| crystal | symmetry | case | functional | result |
|---|---|---|---|---|
| Ni4S(001) surface | P-421c, No. 114 | 10.0 Å film | PBEsol | density of states within about 0.2 eV of the Fermi level 1.235 states/eV per atom |
| BeOsSi | I4mm, No. 107 | - | HSE06 | calculated widest gap near the Fermi level 1.216 eV; calculated gap between filled and empty levels 1.216 eV |
| Sc6Ru5Sn | C2/m, No. 12 | La substitutional on Sc (9-fold site), 1 in 12 | r²SCAN+SOC | density of states within about 0.4 eV of the Fermi level 0.424 states/eV per atom |
| Ti4MoIr5 | P4/mmm | (110) surface, 6.1 Å film | r2SCAN | surface energy 2.6 J/m² |
| Y3PtGa3 | P-1, No. 2 | neutral Pt antisite on the Ga site (next to 1 Ga and 3 Pt), 28-atom cell | r2SCAN | density of states within about 0.4 eV of the Fermi level 0.602 states/eV per atom |
| W2MoSiC4 | P3m1 | neutral C vacancy (next to 3 Mo and 1 W), 32-atom cell, from the pure elements | MACE-MPA-0 (machine-learned potential) | defect formation energy -0.1 eV |
| FrK2Ag3Bi2 | R-3m, No. 166 | - | PBEsol | volume 33 Å³ per atom |
| 4H-AgI | - | freestanding sheet, 4 layers | HSE06+D3 | mean electron mass 0.28 electron masses |